DFT results

Ba2AgSb in Fm-3m, +3% biaxial strain in the (001) plane by PBE+D3 (remark: doubtful) → minimum optical phonon frequency ω_min at the Γ point (imaginary modes negative) 61.80 1/cm
HfVB2 in Pmc21 by PET-MAD-S 1.6 (machine-learned potential) → minimum optical phonon frequency ω_min at the Γ point (imaginary modes negative) 141.6 1/cm
trigonal TlIn2P3 in P3m1, trigonal, under uniaxial strain of +4.5% in the [1-100] direction, other dimensions fixed by DFT (PBEsol) → minimum optical phonon frequency ω_min at the Γ point (imaginary modes negative) 38.68 1/cm
K5PS4Cl2 in Amm2 by PET-MAD-S 1.6 (machine-learned potential) → minimum optical phonon frequency ω_min at the Γ point (imaginary modes negative) 30.87 1/cm